1. prereaction complex for gas-phase formation of Ru(C₂H₅)I(CO)₄ from Ru(CO)₄ and CH₃CH₂I by oxidative addition (OA), singlet: PBE0-D3(BJ)//ωB97X-D3(BJ) (remark: not checked against measurements) ΔH(298 K) relative to separated reactants -78.7 kJ mol⁻¹
2. amorphous Ga2O3, Ga atom (neighbours O at 1.85, 1.85, 1.87 and 1.88 Å; nearest metal Ga at 3.09 Å; 4.12 Å from the defect) at an O vacancy (charge +1; the missing O was bonded to 3 Ga; nearest metals Ga at 1.8 Å, Ga at 2.1 Å, Ga at 3.0 Å, Ga at 3.2 Å and Ga at 3.3 Å): LAK on r2SCAN geometries (remark: a learned potential made the glass; this form is never the stable one in HSE06) atomic s spin population ρs in the PAW sphere 0.002 electrons, atomic p spin population (PAW sphere) 0.002 electrons, on-site d spin population (PAW sphere) 0.001 electrons